First-principles data

## tetragonal Ga2 Mg1 O6 Si1 in I4/m
PBEsol results
remark: doubtful
one-third of the trace of the high-frequency dielectric tensor: 5.892
orientationally averaged refractive index in the long-wavelength limit: 2.427

## LaYAl2 in P4/mmm
HISS results
DOS near EF (about ±0.2 eV): 0.332 states/eV per atom
GH: 42.35 GPa
isotropic Young's modulus in the Voigt–Reuss–Hill (VRH) scheme: 102.9 GPa
stiffness matrix element C11: 84.49 GPa
stiffness matrix element C12: 48.51 GPa
stiffness matrix element C13: 44.89 GPa

## OsHBr6 in C2/m
mBEEF results
remark: doubtful
harmonic average of the effective mass of holes over crystal directions: 1.383 m₀

## tetragonal Ba1 In2 La1 in P4/mmm
HSE06 results
remark: without LO-TO splitting
ω_max(Γ): 102 cm⁻¹